DFT results

Pb2Na2S3 (space group C2/m, no. 12) by r2SCAN -> energy of formation -0.92 eV per atom